DFT results

Task: estimate the DD-r2SCAN result for Sn_Zn in zinc(II) oxide (ZnO) (spin magnetic moments of 0 and 1 μB in charge states +2 and +1, respectively) (remark: such barriers missed their lab check, and real ones can be far lower).
Answer: classical capture barrier from the configuration-coordinate curves (hole capture at charge +1) 1.19 eV

Q: What does DD-r2SCAN give for Li on Ga's site next to Zn on Ga's site in wurtzite GaN (space group P63mc) (net spin 2 μB at charge -1 and 1 μB at charge -2) (remark: the pair isn't bound at some charges; from an extrapolated curve; such barriers missed their lab check, and real ones can be far lower)?
A: The classical capture barrier from the configuration-coordinate curves (electron capture at charge -1) is 0.72 eV, the Marcus capture barrier (electron capture at charge -1) is 0.95 eV, the classical capture barrier from the configuration-coordinate curves (hole capture at charge -2) is 0.23 eV and the Marcus capture barrier (hole capture at charge -2) is 0.12 eV.

Task: estimate the HSE06 result for Ca on Hf's site next to interstitial H in monoclinic HfO2 (space group P21/c) (net spin 1 μB at charge 0 and 0 μB at charge -1) (remark: one charge is never the lowest (negative U); the host also self-traps holes; from an extrapolated curve; such barriers missed their lab check, and real ones can be far lower).
Answer: classical capture barrier from the configuration-coordinate curves (hole capture at charge -1) 0.07 eV and Marcus capture barrier (hole capture at charge -1) 0.09 eV

Q: What does DD-r2SCAN give for P on Si's site next to interstitial H in α-quartz SiO2 (space group P3221) (net spin 0 μB at charge +2 and 1 μB at charge +1) (remark: it has rearranged away from the named sites; one charge is never the lowest (negative U); the pair isn't bound at some charges; the carrier changes its orbital on the way; one vibration describes it poorly; such barriers missed their lab check, and real ones can be far lower)?
A: The classical capture barrier from the configuration-coordinate curves (hole capture at charge +1) is 0.03 eV.

Task: estimate the HSE06 result for S_O in HZO (HfZrO4) (space group Pc) (2Hf+2Zr-coordinated O site (mean 2.19 Å), net spin polarization 0 μB in the +6 charge state and 1 μB in the +5 charge state) (remark: it has rearranged away from the named sites; one charge is never the lowest (negative U); an unsure charge correction; the carrier changes its orbital on the way; a lower structure may be missing; the host also self-traps holes; such barriers missed their lab check, and real ones can be far lower).
Answer: classical capture barrier from the configuration-coordinate curves (hole capture at charge +5) 0.05 eV and Marcus capture barrier (hole capture at charge +5) 0.13 eV

Task: estimate the HISS result for the S_O–V_O center in beta-gallia (O sites: CN = 3 to Ga, d_avg = 1.91 Å, and CN = 3 to Ga, d_avg = 1.91 Å, M = 1 μB (q = +1), 0 μB (q = 0), metastable at q = 0) (remark: one charge is never the lowest (negative U); one vibration describes it poorly; the host also self-traps holes; such barriers missed their lab check, and real ones can be far lower).
Answer: classical capture barrier from the configuration-coordinate curves (hole capture at charge 0) 0.84 eV and Marcus capture barrier (hole capture at charge 0) 0.56 eV

Q: What does DD-r2SCAN give for Si on As's site next to a vacancy of Ga in zinc-blende GaAs (space group F-43m) (net spin 1 μB at charge -1 and 0 μB at charge -2) (remark: one charge is never the lowest (negative U); from an extrapolated curve; such barriers missed their lab check, and real ones can be far lower)?
A: The classical capture barrier from the configuration-coordinate curves (hole capture at charge -2) is 0.58 eV.

Task: estimate the DD-r2SCAN result for the Au_Si–Mn_i center in silicon (Si) (spin magnetic moments of 4 and 5 μB in charge states 0 and -1, respectively) (remark: from an extrapolated curve; such barriers missed their lab check, and real ones can be far lower).
Answer: classical capture barrier from the configuration-coordinate curves (hole capture at charge -1) 1.51 eV